Simulation summary

sigma-9 (114)[1-10] symmetric tilt grain boundary in bcc W containing Cl, W substitutional site, 1.4 Å off the boundary plane, 1 solute/0.85 nm²; DFT (r2SCAN) (remark: this method missed its lab check; the solute relaxes over 1 Å off that site); E_seg relative to a substitutional site in bulk W (negative if bound) -2.54 eV